DFT results

crystal; symmetry; system; functional; remark; result
substrate-free 1L 2H-MoSe2 containing an intralayer C interstitial; -; -; HSE06 hybrid DFT; "the same atoms are lower as another defect; such values missed their lab check"; "transition level above valence band (+1/0) 0.10 eV; transition level below conduction band (+1/0) 1.88 eV; transition level relative to the vacuum level (+1/0) -5.62 eV"
diamond cubic elemental silicon; Fd-3m; substitutional Mn impurity, μ_tot(q = -1) = 4 μB, μ_tot(q = -2) = 5 μB; DD-r2SCAN; -; "transition level above valence band (-1/-2) 1.03 eV; transition level below conduction band (-1/-2) 0.12 eV"
4H-SiC; P63mc; Tc on Si's site, on the quasi-cubic site of Si, net spin 2 μB at charge +1 and 1 μB at charge 0; HISS; this method missed its lab check; "transition level above valence band (+1/0) 1.83 eV; transition level below conduction band (+1/0) 1.85 eV"
K adsorbed on free-standing single-layer InSe; -; -; dielectric-dependent range-separated hybrid r2SCAN; "depends on the cell's size; such values missed their lab check"; "transition level above valence band (0/-1) 3.30 eV; transition level below conduction band (0/-1) -0.13 eV; transition level relative to the vacuum level (0/-1) -3.64 eV"
B-ditantalum pentoxide; -; Ag interstitial; G0W0@r2SCAN + r2SCAN relaxation energies; "a lower state may be missing; less sure for a partly filled d or f shell; an unsure finite-size correction; the carriers may be the host's own; a charge may not be stable; the host's gap is unsure; not converged with the cell's size; not checked against measurements"; transition level above valence band (+5/+4) 0.21 eV
wurtzite AlN; P63mc; Ag on Al's site; G0W0@r2SCAN + r2SCAN relaxation energies; "less sure for a partly filled d or f shell; the host's gap may be too narrow; not converged with the cell's size; not checked against measurements"; transition level above valence band (-1/-2) 2.86 eV
c-diindium trioxide; -; complex formed by a C atom occupying an O lattice site and a F atom occupying an O lattice site, lowest-energy configuration for each charge state; r2SCAN meta-GGA; "the pair may not be bound; its two charges lie on unlike sites or axes; not checked against measurements"; "transition level above valence band (+3/+1) 1.57 eV; pressure coefficient of the transition level's height above the valence band (+3/+1) -27 meV/GPa; pressure coefficient of the transition level's depth below the conduction band (+3/+1) 61 meV/GPa"
ferroelectric lithium metaniobate; R3c; C interstitial; HSE06 hybrid DFT; "a lower state may be missing; the host's gap is unsure; this method missed its lab check"; "transition level above valence band (+3/+2) 3.94 eV; transition level below conduction band (+3/+2) 1.29 eV; transition level above valence band (+2/0) 4.04 eV; transition level below conduction band (+2/0) 1.19 eV"
zinc-blende gallium monophosphide; -; complex formed by a Mg atom occupying a Ga lattice site and a H interstitial, lowest-energy configuration for each charge state; HSE06 hybrid DFT; "the pair may not be bound; not checked against measurements"; "transition level above valence band (0/-2) 1.80 eV; pressure coefficient of the transition level's height above the valence band (0/-2) -18 meV/GPa; pressure coefficient of the transition level's depth below the conduction band (0/-2) -1 meV/GPa"
β-Si3N4; P63/m; Rh on Si's site, net spin 0 μB at charge -3 and 1 μB at charge -4; r2SCAN meta-GGA; "one charge is never the lowest (negative U); the spin is unsure; an unsure charge correction; this method missed its lab check"; "transition level above valence band (-3/-4) 3.91 eV; transition level below conduction band (-3/-4) 1.08 eV"
excess Ag atom in non-crystalline SiO2; -; mean of per-cell minimum-energy sites; HSE06 on r2SCAN geometries; "not checked against measurements; a learned potential made the glass; an electronic state is unsure; inside a band"; transition level above valence band (+2/+1) -0.83 eV
monoclinic gallium sesquioxide; -; complex formed by a Li atom occupying a Ga lattice site and a Li atom occupying a Ga lattice site, lowest-energy configuration for each charge state; r2SCAN meta-GGA; "the pair may not be bound; its two charges lie on unlike sites or axes; not checked against measurements"; "transition level above valence band (-1/-3) 1.30 eV; pressure coefficient of the transition level's height above the valence band (-1/-3) -3 meV/GPa; pressure coefficient of the transition level's depth below the conduction band (-1/-3) 48 meV/GPa"
InGaZnO4; P2/m; Se on O's site, with its cations ordered, on the O site with 1 Ga + 3 In neighbours at a mean 2.15 Å, net spin 0 μB at charge +4 and 1 μB at charge +3; r2SCAN meta-GGA; "it has rearranged away from the named sites; one charge is never the lowest (negative U); an unsure charge correction; this method missed its lab check"; "transition level above valence band (+4/+3) 0.58 eV; transition level below conduction band (+4/+3) 1.21 eV"
rutile (titanium(IV) oxide); -; As atom occupying a Ti lattice site; DD-RSH-CAM; "a charge may not be stable; this method missed its lab check"; "transition level above valence band (+1/0) 3.25 eV; transition level below conduction band (+1/0) 0.82 eV; transition level above valence band (0/-1) 3.29 eV; transition level below conduction band (0/-1) 0.79 eV"
interstitial O inside the layer in free-standing monolayer 2H-WSe2; -; -; r2SCAN+rVV10; such values missed their lab check; "transition level above valence band (0/-1) 2.03 eV; transition level below conduction band (0/-1) -0.32 eV; transition level relative to the vacuum level (0/-1) -3.32 eV"
monoclinic hafnium(IV) oxide; P21/c; vanadium atom occupying a Hf lattice site, lowest-energy configuration for each charge state; DD-r2SCAN; not checked against measurements; "transition level above valence band (+1/0) 1.82 eV; pressure coefficient of the transition level's height above the valence band (+1/0) -6 meV/GPa; pressure coefficient of the transition level's depth below the conduction band (+1/0) 14 meV/GPa"